Computed values

Task: estimate the r²SCAN+D3(BJ) result for Hg2TeO4 (P2/c).
Answer: mean separation ⟨d⟩ between tellurium and its 4 closest neighbors 1.835 Å

Q: What does DFT (PBEsol) give for monoclinic ScNi6C2TeS (Pm, no. 6)?
A: The mean separation ⟨d⟩ between tellurium and its 4 closest neighbors is 2.600 Å and the mean separation ⟨d⟩ between sulfur and its 4 closest neighbors is 2.233 Å.

Q: What does DFT (PBEsol) give for monoclinic Cd3HgTe4 (Cm, no. 8)?
A: The mean separation ⟨d⟩ between tellurium and its 4 closest neighbors is 2.815 Å.